amorphous indium zinc oxide with an atomic In:Zn ratio of 5:1, In atom (neighbours O at 2.04, 2.10, 2.12, 2.13 and 2.15 Å; nearest metal In at 3.19 Å; 2.6 Å from the defect) at interstitial H (charge +1; as a hydroxyl; nearest metals In at 2.6 Å, In at 2.8 Å, In at 2.9 Å, In at 2.9 Å and In at 3.1 Å)
functional: r2SCAN
remark: not checked against measurements; a learned potential made the glass; without the cell's charged background, about 0.2 eV higher per unit of positive charge; with the core hole its sign may differ
initial-state In 1s binding-energy shift (relative to its element's mean in the defect-free film): -0.05 eV
initial-state In 1s binding-energy shift (relative to the same atom without the defect): 0.45 eV

amorphous InGaZnO4 (cooled at 3 K/ps), In atom (neighbours O at 2.04, 2.05, 2.09, 2.17 and 2.24 Å; nearest metal Ga at 3.06 Å; 2.64 Å from the defect) at interstitial H (charge +1; as a hydroxyl; nearest metals Ga at 2.4 Å, Zn at 2.5 Å, In at 2.6 Å, In at 3.1 Å and Zn at 3.1 Å)
functional: r2SCAN
remark: not checked against measurements; a learned potential made the glass; without the cell's charged background, about 0.2 eV higher per unit of positive charge; with the core hole its sign may differ
initial-state In 1s binding-energy shift (relative to its element's mean in the defect-free film): -0.09 eV
initial-state In 1s binding-energy shift (relative to the same atom without the defect): 0.43 eV

amorphous indium zinc oxide with an atomic In:Zn ratio of 2:1, In atom (bonded to 6 O; 3.76 Å from the defect) at an O vacancy holding one H (charge -1; as H on metal; the missing O was bonded to 3 In; nearest metals In at 1.7 Å, In at 1.9 Å, In at 2.2 Å, In at 3.3 Å and In at 3.7 Å)
functional: r2SCAN
remark: not checked against measurements; a learned potential made the glass; it may ionize in a larger cell; metals trap two of the electrons, and in HSE06 such forms are almost never as stable as charge +1; without the cell's charged background, about 0.2 eV higher per unit of positive charge; with the core hole its sign may differ
initial-state In 1s binding-energy shift (relative to its element's mean in the defect-free film): 0.54 eV
initial-state In 1s binding-energy shift (relative to the same atom without the defect): 0.08 eV